{"formula": "CsRbAg₂SSe", "sg": "Pm", "xc": "r²SCAN", "remark": "doubtful: two programs disagree under PBEsol", "orientationally averaged effective hole mass (harmonic average) [m_e]": 1.371}
{"formula": "W₂MoSe₃STe₂", "sg": "Cm", "xc": "rev-vdW-DF2", "orientationally averaged effective hole mass (harmonic average) [m_e]": 0.980, "energy of mixing ΔE_mix (reference states: W₂MoS₄Te₂ and W₂MoSe₄Te₂, both in space group Cm) [meV/atom]": 0.359}
{"formula": "SrLaAgSe₃", "sg": "P2₁/m", "xc": "r²SCAN", "orientationally averaged effective hole mass (harmonic average) [m_e]": 0.554}
{"formula": "In3Ga3NP4As", "sg": "P1", "xc": "r2SCAN+D3(BJ)-ATM", "orientationally averaged effective hole mass (harmonic average) [m_e]": 0.256, "energy of mixing ΔE_mix (reference states: In₆NP₄As and Ga₆NP₄As, both in space group R3) [meV/atom]": -12.76}
{"formula": "Mg₄N₂HF", "sg": "Imma", "xc": "optB88-vdW", "remark": "doubtful", "orientationally averaged effective hole mass (harmonic average) [m_e]": 0.994}
{"formula": "GeS₂", "sg": "P4₂/nmc", "xc": "MS2", "orientationally averaged effective hole mass (harmonic average) [m_e]": 1.175}
{"formula": "GeSnO₄", "sg": "P2₁/c", "xc": "r²SCAN", "orientationally averaged effective hole mass (harmonic average) [m_e]": 1.441}
{"formula": "Mg₃HfTi₂N₆", "sg": "C2/m", "xc": "r2SCAN-L", "orientationally averaged effective hole mass (harmonic average) [m_e]": 0.455}
{"formula": "AgGaSeS", "sg": "Pc", "xc": "AK13", "orientationally averaged effective hole mass (harmonic average) [m_e]": 0.703}
{"formula": "Pb4SeTe3", "sg": "P-1", "xc": "mBJ", "remark": "doubtful", "orientationally averaged effective hole mass (harmonic average) [m_e]": 0.148}
{"formula": "CsAgS₃", "sg": "C2/c", "xc": "SCAN+rVV10", "orientationally averaged effective hole mass (harmonic average) [m_e]": 1.816}
{"formula": "o-SiP₂", "sg": "Pnma", "case": "two-dimensional crystal, 3-layer slab", "xc": "r2SCAN+rVV10", "orientationally averaged effective hole mass (harmonic average) [m_e]": 0.880}
{"formula": "CsAsF₄", "sg": "C2", "xc": "HSEsol+SOC", "remark": "doubtful", "orientationally averaged effective hole mass (harmonic average) [m_e]": 5.356}
{"formula": "RbKN6", "sg": "I422", "xc": "LDA", "orientationally averaged effective hole mass (harmonic average) [m_e]": 1.341, "Hill shear modulus [GPa]": 14.12, "VRH-averaged elastic modulus E [GPa]": 37.20, "maximum zone-centre vibrational frequency of the computational cell [cm⁻¹]": 2121, "VRH Poisson's ratio": 0.317, "aggregate compressional wave velocity V_P [km/s]": 4.373}
{"formula": "SrCaWO₅", "sg": "P1", "xc": "mBEEF", "remark": "doubtful", "orientationally averaged effective hole mass (harmonic average) [m_e]": 3.086}
{"formula": "BaSrCl₄", "sg": "R3̄m", "xc": "GLLB-SC", "orientationally averaged effective hole mass (harmonic average) [m_e]": 1.417}
{"formula": "W₂S₃Te", "sg": "P2/m", "case": "two-dimensional crystal, 2-layer slab", "xc": "rVV10", "orientationally averaged effective hole mass (harmonic average) [m_e]": 1.881}
{"formula": "InGaSe3", "sg": "Cmc21", "case": "sheet, 2 layers", "xc": "r2SCAN+rVV10", "remark": "doubtful", "orientationally averaged effective hole mass (harmonic average) [m_e]": 0.604}
{"formula": "RbSeS₂", "sg": "P1", "xc": "optB88-vdW", "orientationally averaged effective hole mass (harmonic average) [m_e]": 0.975}
{"formula": "AlAsS₄", "sg": "I4̄", "xc": "r²SCAN", "remark": "doubtful", "orientationally averaged effective hole mass (harmonic average) [m_e]": 1.316}
{"formula": "WMoSSe₃", "sg": "P2/m", "case": "two-dimensional crystal, 1-layer", "xc": "MS1", "orientationally averaged effective hole mass (harmonic average) [m_e]": 0.493}
{"formula": "Ag2AlBS4", "sg": "C2", "xc": "PBEsol", "remark": "doubtful: it relaxed to a cell whose proportions differ from the given one's by over 8%", "orientationally averaged effective hole mass (harmonic average) [m_e]": 0.838}
{"formula": "Rb2SrZn2S4", "sg": "C2/m", "xc": "PBEsol", "remark": "doubtful", "orientationally averaged effective hole mass (harmonic average) [m_e]": 0.943}
{"formula": "Cu₂SiO₃", "sg": "Cmc2₁", "xc": "r²SCAN", "remark": "doubtful: it relaxed to a cell whose proportions differ from the given one's by over 8%", "orientationally averaged effective hole mass (harmonic average) [m_e]": 1.856}
{"formula": "BeCd₃Te₃Se", "sg": "R3m", "xc": "r2SCAN-L", "orientationally averaged effective hole mass (harmonic average) [m_e]": 0.379, "energy of mixing ΔE_mix (reference states: BeCd₃Se₄ and BeCd₃Te₄, both in space group P4̄3m) [meV/atom]": 12.39}
{"formula": "Mg₂TaN₃", "sg": "C2/c", "xc": "r2SCAN+SOC", "orientationally averaged effective hole mass (harmonic average) [m_e]": 0.623}
{"formula": "NaLiZnO₂", "sg": "C2/m", "xc": "PBEsol", "remark": "doubtful", "orientationally averaged effective hole mass (harmonic average) [m_e]": 0.940}
{"formula": "PbGeSn2Se3Te", "sg": "Amm2", "xc": "rMGGAC", "orientationally averaged effective hole mass (harmonic average) [m_e]": 0.180}
{"formula": "HgZn₃Te₄", "sg": "Cm", "xc": "PBEsol", "orientationally averaged effective hole mass (harmonic average) [m_e]": 0.119, "Hill shear modulus [GPa]": 20.94, "VRH-averaged elastic modulus E [GPa]": 54.83, "VRH Poisson's ratio": 0.309, "aggregate compressional wave velocity V_P [km/s]": 3.441}
{"formula": "MgCd4Se5", "sg": "I-4", "xc": "BEEF-vdW", "orientationally averaged effective hole mass (harmonic average) [m_e]": 0.261}
{"formula": "CuAgTlAlS₄", "sg": "I4̄", "xc": "r²SCAN", "orientationally averaged effective hole mass (harmonic average) [m_e]": 0.388, "Hill shear modulus [GPa]": 22.18, "VRH-averaged elastic modulus E [GPa]": 59.92, "elastic constant C11 [GPa]": 86.59, "elastic constant C12 [GPa]": 59.05, "elastic constant C13 [GPa]": 57.90}
{"formula": "InGeTe₃", "sg": "P3̄1m", "case": "two-dimensional crystal, 2-layer slab", "xc": "r²SCAN", "remark": "doubtful", "orientationally averaged effective hole mass (harmonic average) [m_e]": 0.259}